DFT results

gas-phase reaction LaCp2Cl → LaCp2 + Cl by PBE0-D3(BJ) (remark: not checked against measurements) → BDE at 298 K 515.5 kJ/mol, entropy of reaction, ΔS_rxn (T = 298 K, P = 1 bar) 100 J/(mol K)
one S atom on free-standing monolayer h-BN with a single N vacancy, the relaxed defect's two sides differ, and one is called the upper, where it lands from above by r2SCAN+rVV10 → height above the sheet's mid-plane 1.33 Å, net Bader charge of sulfur -1.39 e, magnetic moment in the PAW sphere of S 0.05 μB, smallest separation between the guest sulfur and any boron atom of the host sheet 1.90 Å, maximum displacement d_max of any atom in the sheet 0.81 Å, total magnetic moment μ_tot (spin contribution) 1 μ_B
gaseous NbCl3(NHMe), name: trichloro(methylamido)niobium by ωB97M-V//ωB97X-D3(BJ) (remark: not checked against measurements) → ionization energy (adiabatic) 7.31 eV
the gas-phase dissociative ionization e⁻ + NCl3 → NCl2⁺ + Cl + 2 e⁻ by ωB97M-V//ωB97X-D3(BJ) (remark: not checked against measurements) → thermochemical reaction threshold ΔE(0 K) 11.47 eV
surface reaction AlH3* + ScBr3* ⟶ AlH3Br* + ScBr2* on the Al/Sc-terminated Al3Sc(111) slab by rev-vdW-DF2 (remark: this method missed its lab check; the saddle is only one stage's, and another may be higher; DFT didn't follow the whole path; the top lies below the separated reactants or products) → E_a relative to separately adsorbed reactants 0.56 eV
amorphous HfO2 with 6.7 OH per 100 Å² of surface, full inhibitor layer of 1,3-dimethylimidazol-2-ylidene (bound by IMe + H* → C5H9N2*), 1.19 nm² surface unit cell, packing density 0.8 molecules/nm² by r2SCAN+rVV10 (remark: one more molecule would fit; one patch of a glass that a learned potential made) → mean Bader charge summed over the atoms of a molecule's largest adsorbed fragment 0.87 e, difference in cell dipole moment, inhibited minus uninhibited surface (positive if its positive end points outward) 0.61 e Å
atomic hydrogen bound to Ru(0001) in the presence of 1.9 preadsorbed Cp ligands per nm², supercell area of 1.59 nm² by rev-vdW-DF2 → shortest interfacial H–Ru bond, adsorbate H to surface Ru 1.90 Å
amorphous InGaZnO4 (a-InGaZnO4), O atom (bonded to 1 In, 1 Ga and 1 Zn; 2.83 Å from the defect) at an O vacancy holding one H (charge +1; as H on metal; the missing O was bonded to 2 In, 1 Ga and 1 Zn; nearest metals Ga at 1.7 Å, In at 2.4 Å, Zn at 2.6 Å, In at 2.8 Å and Zn at 3.2 Å) by r2SCAN (remark: not checked against measurements; a learned potential made the glass; without the cell's charged background, about 0.2 eV higher per unit of positive charge; with the core hole its sign may differ) → O 1s binding energy shift in the initial-state approximation, relative to the O mean in the pristine film 0.13 eV, ΔE_B(O 1s, initial state) with respect to the same site in the defect-free cell 0.07 eV
N on O's site in amorphous Ga-Zn oxide (Ga:Zn = 1:2), at an O site originally bonded to Zn at 1.90 Å, Zn at 1.92 Å, Zn at 1.95 Å, Zn at 2.04 Å by r2SCAN (remark: a learned potential made the glass; not checked against measurements, and a related check on crystals missed; the RPA puts such levels lower in energy; one site in one model) → (−/+) charge transition level below the CBM 1.12 eV
HBr on θ-TaN(0001) capped by one full layer of NH standing in for the next N layer, intact molecule, surface coverage 1.12 nm^-2 by rev-vdW-DF2 (remark: not checked against measurements; an idealized termination; at best metastable, as a reacted form is lower in r2SCAN+rVV10) → ΔE_ads (negative means binding) -0.35 eV
amorphous Ga-Zn oxide (Ga:Zn = 2:1), O atom (neighbours Ga at 1.91 Å (which has 3 O), Ga at 1.98 Å (4 O), Zn at 2.09 Å (4 O), Zn at 2.28 Å (4 O); 3.56 Å from the defect) at an O vacancy holding one H (charge 0; as H on metal; the missing O was bonded to 2 Ga and 1 Zn; nearest metals Ga at 1.7 Å, Ga at 2.1 Å, Zn at 2.2 Å, Ga at 3.1 Å and Ga at 3.3 Å) by HSE06 on r2SCAN geometries (remark: a learned potential made the glass; it may ionize in a larger cell; this form is never the stable one in HSE06) → s-projected atomic spin population (PAW sphere) 0.014 electrons, p spin population ρ_p inside the atom's PAW sphere 0.068 electrons
wurtzite ZnO, manganese at the zinc position, lowest-energy configuration for each charge state by r2SCAN (remark: one charge would lose its carrier to a band; not checked against measurements) → (+/2+) charge transition level above the VBM -0.18 eV, dε(+2/+1)/dP, referenced to the VBM -21 meV/GPa, pressure dependence of the (+2/+1) level depth below E_C, d(E_C − E_T)/dP 31 meV/GPa
tetragonal IrLaSi3 (I4mm, No. 107), DFT-r2SCAN optimised crystal structure by LAK + Boltzmann transport with a constant mean free path (remark: the same calculation in r2SCAN missed its lab check) → apparent carrier concentration from the magnitude of the mean Hall coefficient at 295 K 3.76 ×10²² cm⁻³, Hall mobility at 295 K normalized to a 1 nm mean free path 0.864 cm²/(V s)
NiI + H⁻ channel of DEA to gaseous NiHI by r2SCAN-D4//ωB97X-D3(BJ) (remark: not checked against measurements; an electronic state is unsure) → thermochemical reaction threshold ΔE(0 K) 1.90 eV
Cu(111) with adsorbed Cu(CH3) by rev-vdW-DF2 → minimum Cu-Cu bond length between adsorbate and surface 2.42 Å, Cu-C bond length of the adsorbed species 1.92 Å, C-H bond length of the adsorbed species 1.10 Å
wurtzite ZnO with 50% Mg on the cation sublattice, zero external stress, random alloy modelled by one Zn24Mg24O48 SQS by r2SCAN (remark: not checked against measurements) → static dielectric constant perpendicular to c at fixed strain 6.76, static relative permittivity ε_r along c at constant strain 7.83